DFT results

the Si2H6* → SiH3SiH2* + H* step on the (211) facet of Rh precovered with 1.7 hfac per nm² (1.78 nm² cell, hfac: hexafluoroacetylacetonate) was studied in RPBE//rev-vdW-DF2 (remark: an adsorbed state may be short-lived; only a state on top of the layer, and a chemisorbed one may have been missed; it may split as it lands; the layer has a lower arrangement that the search missed; the search may have missed a lower arrangement of the layer; the saddle is mainly another motion than the bond's breaking; the reactant is unbound in this method, so this means little), where its activation energy from the adsorbed reactant equals 0.87 eV.
Cl on O's site next to Si on Zr's site in monoclinic ZrO2 [P21/c] (charge 0, spin 1/2, on the O site with 3 Zr at a mean 2.09 Å, about C1 symmetry, nucleus: Zr with 7 O at 2.05 to 2.32 Å, 5.65 Å from the atom with the most spin) was studied in hybrid DFT (HSE06) (remark: not checked against measurements; this charge is never the stable one), where its e²qQ/h (⁹¹Zr) equals -26.1 MHz and its quadrupolar asymmetry parameter ηQ equals 0.22.
H3PO4-mediated Al–As bond scission in the AlAs model cluster Al(OH)2(H2O)-AsH2 in water (3 added explicit waters, c(etchant) = 1 mol/L, via initial addition of the new group to the metal) was studied in r²SCAN-D4/SMD//B3LYP-D4 (remark: this method missed its lab check; the metal has fewer neighbors than in many solids, so may react far more easily than its film; the metal may hold too few waters; ωB97M-V's barriers on metals are below measured ones), where its Gibbs energy of activation at 25 °C taken as the largest increase from the reactants or any preceding minimum equals 38.7 kJ/mol and its log10(k_Eyring/s⁻¹) per bond at 25 °C with 1 mol/L etchant equals 6.0.
A calcium-on-aluminum substitution (Ca_Al) in α-Al2O3 (charge 0, spin 1/2, about C1 symmetry, nucleus: Al with 6 O at 1.85 to 1.97 Å, 2.85 Å from the atom with the most spin) was studied in DD-PBE0 on HSE06 geometries, where its ²⁷Al CQ equals 1.15 MHz and its Voronoi atomic spin population ρ equals -0.004 electrons.
Within hybrid DFT (HSE06), V_O + F near the SiO2/GaN(1-100) interface (distance from interface 1 into the amorphous SiO2: 0.7 Å) (remark: one site in one model; not checked against measurements) is found to have an Eb,F (positive if bound) w.r.t. interstitial F 3.2 Å into amorphous SiO2 at EF = EV(GaN) of 5.31 eV, a F dissociation energy to an interstitial site 3.2 Å into a-SiO2, midgap EF of GaN (positive if bound) of 3.62 eV and a F binding energy (positive if bound) relative to interstitial F 3.2 Å into amorphous SiO2, Fermi level at the CBM of GaN of 0.41 eV.
Within DFT (r2SCAN), an O atom (bonded to 4 Zn; 2.59 Å from the defect) at an O vacancy holding one H (charge -1; as H on metal; the missing O was bonded to 4 Zn; nearest metals Zn at 1.7 Å, Zn at 1.8 Å, Zn at 1.9 Å, Zn at 2.1 Å and Zn at 3.2 Å) in indium zinc oxide (amorphous, 1 In per 5 Zn) (remark: not checked against measurements; a learned potential made the glass; it may ionize in a larger cell; metals trap two of the electrons, and in HSE06 such forms are almost never as stable as charge +1; without the cell's charged background, about 0.2 eV higher per unit of positive charge; with the core hole its sign may differ) is found to have an initial-state O 1s core-level shift (CLS) from the mean O binding energy in the defect-free film of 0.10 eV and an O 1s BE shift (initial state only, same atom, defective minus pristine) of -0.16 eV.
Ag migration by the vacancy mechanism in V2N [P-31m] (on V's site, paired with a vacancy of V) was studied in DFT (r2SCAN), where its q_Bader(Ag) at the transition state equals -0.30 e, its Ag magnetic moment at the saddle point equals 0 μ_B, its defect relaxation volume in the saddle-point configuration equals 2.4 Å^3, its closest Ag-N contact in the saddle-point configuration equals 2.20 Å and its closest Ag-V contact in the saddle-point configuration equals 2.68 Å.
Ge on Hf's site in HfSiO4 [I41/amd] (net spin 1 μB at charge +1 and 0 μB at charge 0) was studied in HISS + one-dimensional multiphonon theory with HSE06 coupling (remark: other routes probably dominate; such values missed their lab check badly, and real capture can be far faster), where its direct multiphonon hole capture cross-section at 300 K, charge state 0 equals 1.7e-17 cm².
Within r²SCAN+rVV10, an unsupported 8-cation-layer HfO2 (-111) slab cleaved from the monoclinic P21/c phase (surface oxygen replaced by fluorine (2 F per O), 4 O exchanged per side per 44 Å²) (remark: not checked against measurements) is found to have a change in ionization potential relative to the bare film (from the bulk VBM, averaged over both surfaces) of 2.39 eV.
The silicon-nitrogen pair (Si_Al–N_i) in AlN (charge -1, spin 1/2, about C1 symmetry, nucleus: Al with 4 N at 1.86 to 1.90 Å, 4.98 Å from the atom with the most spin) was studied in PBEsol on HSE06 geometries (remark: this charge is never the stable one; the isotropic part lacks core polarization), where its ²⁷Al isotropic hyperfine coupling constant equals 31.3 MHz and its ²⁷Al dipolar hyperfine coupling b (A∥ = a_iso + 2b) equals 0.88 MHz.
A gold-on-calcium substitution (Au_Ca) in α-CaF2 was studied in hybrid DFT (HSE06) (remark: spin-orbit coupling matters here, and is left out; less sure for a partly filled d or f shell; the carriers may be the host's own; a charge may not be stable; the host's gap may be too narrow), where its E(2+/+) - E_VBM equals 0.87 eV and its E_CBM - E(2+/+) equals 8.58 eV.
Within r²SCAN+rVV10, PtSSe (S-Pt-Se from the top) on HfS2 in the AbC BcA stacking (stacking listed bottom to top, anions in uppercase, layers strained to a common in-plane lattice constant) (remark: not checked against measurements) is found to have a bilayer energy minus that of the AbC AbC stacking sequence of 10.85 meV per unit cell, a d_int (distance between the layers' facing atomic planes) of 3.177 Å, a dipole potential step (upper vacuum relative to lower vacuum) of -706.9 mV, an interlayer shear frequency ωS in the rigid-layer model of 12.5 cm-1, an interlayer breathing mode of rigid layers of 28.2 cm-1 and a bottom-to-top interlayer electron transfer Δn of -0.73 ×10¹² cm⁻².
HO2⁻-induced Si–O scission in Si(OSiH3)(OH)2-OH (a cluster mimicking SiO2) in aqueous medium via a pathway that preserves the reagent's O–O bond (associative attack at 1 molar etchant, with 3 more water molecules included explicitly) was studied in PBE0-D3(BJ)/SMD//B3LYP-D4 (remark: this method missed its lab check; the change with temperature is unreliable), where its log10(k_Eyring/s⁻¹) per bond at 80 °C with 1 mol/L etchant equals 1.3.
A C atom (in C6H5CoO; bonded to O and Co, and to Cu of the surface) of the adsorbed product of the step CoCp(CO)2 → Co(C5H5)(CO)* + CO* on pristine copper (111) substrate (adsorption density 1.14 nm⁻²) was studied in RPBE ΔSCF on r²SCAN+rVV10 geometries (remark: not checked against measurements; not fully relaxed in its magnetic state; the product may have lower forms), where its vacuum-referenced C 1s binding-energy shift ΔEb (adsorbate-free work function φ added) from C attached to O and Co in gaseous (η⁵-C₅H₅)Co(CO)₂ equals -2.33 eV.
Within r²SCAN with HSE06 band edges, a selenium-on-oxygen substitution (Se_O) in cubic SrTiO3 [Pm-3m] (remark: the host's gap is unsure) is found to have an E(4+/2+) - E_VBM of 1.34 eV, an E_CBM - E(4+/2+) of 1.99 eV, an E(2+/0) - E_VBM of 1.54 eV and an E_CBM - E(2+/0) of 1.79 eV.
A surface N atom (bonded to 2 Si, and to Pt of the adsorbate; 0.3 Å below the adsorbate-free surface's top heavy atom) beside reacted Pt(MeCp)Me3 (split into C9H15Pt (on N and Si) and H (on N)) on beta-Si3N4 (0001) (clean surface) (adsorption density 0.67 nm⁻²) was studied in r²SCAN+rVV10 (remark: the surface is metastable, as it has a lower form; other products may be lower), where its length of the shortest nitrogen–silicon bond equals 1.67 Å, its N-Si bond length (max) equals 1.69 Å and its length of the N-Pt bond to the adsorbed species equals 2.16 Å.
The band of the bend of OH bonded to Si (mixed with the motion of the slab's own bonds; Si-O stretch of OH bonded to Si; the lower in wavenumber of 2 such; 2 modes per cell) at the reacting site before the step O-HfCl3* + O → O-HfOCl2* + Cl (earlier: HfCl4 binds at O-H and loses Cl as HCl) on SiO2(101) (α-cristobalite, 4.9 single silanols/nm²) (1.6 nm² supercell) was studied in r²SCAN+rVV10 (remark: not checked against measurements; less sure, as it couples to atoms that were held), where its infrared intensity I⊥ (per cell, field perpendicular to the surface plane) equals 71 km/mol.
Within DFT (r2SCAN), an O atom (bonded to 1 In, 1 Ga and 1 Zn; 2.80 Å from the defect) at an O vacancy holding one H (charge -1; as H on metal; the missing O was bonded to 1 Ga and 2 Zn; nearest metals Zn at 1.2 Å, Zn at 1.8 Å, Ga at 1.9 Å, Zn at 3.3 Å and Ga at 3.8 Å) in low-density a-InGaZnO4 (ρ = 5.53 g/cm³) (remark: such values missed their lab check; a learned potential made the glass; it may ionize in a larger cell; metals trap two of the electrons, and in HSE06 such forms are almost never as stable as charge +1) is found to have a ¹⁷O NMR quadrupolar coupling parameter C_Q of 5.38 MHz and a ηQ of 0.30.
The vacancy-hydrogen pair (V_Ga–H_i) in CuAu-type InGaAs2 (In and Ga in alternate (001) planes (the real alloy is mostly random), charge -2, Cs symmetry, local vibrational mode: the 3rd highest of 3, a bend or wag of H across its bond to As) was studied in DFT (r2SCAN) (remark: less sure, as it changed much with one k-point), where its ν_harm equals 500 cm-1 and its ω_harm (defect H → D) equals 360 cm-1.
Within RPBE on r²SCAN geometries, a lanthanum-on-molybdenum substitution (La_Mo) in MoC [P-6m2] (remark: not checked against measurements) is found to have a La impurity formation energy, referenced to bulk La and bulk Mo of 5.91 eV.
Within r²SCAN+rVV10//rev-vdW-DF2, CH4 adsorbed on Ru/Si-terminated CsCl-type RuSi(110) precovered with 8.2 CH3 per nm² (0.97 nm² cell) (remark: the same calculation in rev-vdW-DF2 missed its lab check on clean surfaces; the surface itself rearranges) is found to have an energy of adsorption (negative = exothermic) of -0.15 eV and a coverage-induced change in adsorption energy from the clean surface (positive if weaker) of 0.01 eV.
the reaction Al(Me-amd)I* → AlI* + Me-amd* on Al/Cu-terminated η2-CuAl(001) (axes b < c < a) (Me-amd: N,N'-dimethylacetamidinate) was studied in optB88-vdW//rev-vdW-DF2 (remark: this method puts whole depositions too far uphill), where its ΔE_rxn (species adsorbed separately) equals 0.39 eV.
Within DFT-PBEsol, a single Ir adatom at an A step (with a square microfacet) of Al(111) (remark: the same calculation in r2SCAN+rVV10 missed its lab check on metal adatoms; the adatom is metastable, as it's lower once it enters or rearranges the surface) is found to have an E_ads(step foot) relative to the gas-phase atom (negative = exothermic) of -9.177 eV.
ZrO2:(Ba,W) in the polar Pca2₁ phase, on 6.25% and 6.25% of cation sites respectively (zero stress, single Zr28Ba2W2O64 SQS cell, homogeneous polarization switching with polar and spacer layers interchanged) was studied in r²SCAN+rVV10, where its average anion displacement during polarization switching, measured against the cations equals 0.531 Å and its Z* of an anion averaged over its travel equals -1.98 e.